{"formula": "low-density amorphous InGaZnO4 (5.53 g/cm³)", "case": "In atom (bonded to 5 O; 3.77 Å from the defect) at an O vacancy (charge +2; the missing O was bonded to 2 In, 1 Ga and 1 Zn; nearest metals Zn at 2.2 Å, In at 2.5 Å, In at 2.6 Å, Ga at 3.0 Å and Ga at 3.3 Å)", "xc": "HSE06 on r2SCAN geometries", "remark": "such values missed their lab check, which had only other elements; a learned potential made the glass; includes a lasting rearrangement of the glass", "nuclear quadrupole interaction constant C_Q(¹¹⁵In) [MHz]": 336}